RbKCd2As2 [P-3m1, #164]; BEEF-vdW; lowest q = 0 optical phonon frequency ν_opt (minus sign if imaginary) 34.93 cm-1
InGeTe2 [R-3m], +3% biaxial strain in the (0001) plane, other dimensions held; BEEF-vdW; lowest q = 0 optical phonon frequency ν_opt (minus sign if imaginary) -53.84 cm-1
Nb5Ru [P4/mmm]; HSEsol; theoretical VBM–CBM gap 0.00 eV
MgCu2GeSe3Te [Cm, #8]; r2SCAN; lowest q = 0 optical phonon frequency ν_opt (minus sign if imaginary) 55.99 cm-1
YbNi4Cd [F-43m, #216], biaxially strained by -1% in the (111) plane; SevenNet-0 (machine-learned potential); mean atomic volume 13.8 Å³ per atom
InMg5 [P4/mmm, #123]; PBEsol; lowest q = 0 optical phonon frequency ν_opt (minus sign if imaginary) 59.21 cm-1; phonon-limited basal-plane resistivity at 300 K 4.840 micro-ohm cm; c-axis electron-phonon resistivity at 300 K 5.901 micro-ohm cm; EPC constant λ 0.336; electronic MFP λe (T = 300 K) 17.88 nm
half-Heusler MgCuSb [F-43m, #216]; LDA; N(E) within ~0.2 eV of EF 0.139 states/eV per atom
Sc2CF2 [R-3m, #166], +2.25% biaxial strain parallel to (0001), zero out-of-plane strain; r2SCAN+D3(BJ); E_strained − E_unstrained 12.84 meV/atom; average in-plane normal stress (+ tensile, − compressive) 6.750 GPa